Computed values

Ti-Pd-Zn compound TiPd2Zn (I4/mmm), vanadium atom occupying a titanium lattice site, 1/8 substitution
functional: hybrid DFT (HSE06)
remark: doubtful: it includes the strain energy of another functional's geometry
substitutional energy: 0.2 eV

Co-Fe-Al compound Co2FeAl (Fm-3m), point defect W_{Al}, 1/8 substitution
functional: hybrid DFT (HSE06)
remark: doubtful: it includes the strain energy of another functional's geometry
substitutional energy: 0.7 eV

Cu2ZnGeTe4 (I-4), point defect Pt_{Zn}, 1/4 substitution
functional: BEEF-vdW
remark: doubtful: it includes the strain energy of another functional's geometry
substitutional energy: 0.9 eV

dizirconium silicide (I4/mcm), point defect Li_{Si}, 1/8 substitution
functional: BEEF-vdW
substitutional energy: 3.3 eV